DFT results

Ag2ClBr (space group R-3m, #166), (11-20)-oriented surface, 8.1 Å thin film
functional: revPBE
electron affinity: 4.42 eV